DFT results

- WTi2 in No. 139, -1.5% biaxial strain in the (001) plane: GGA-PBEsol strain normal to the (001) plane 1.816 %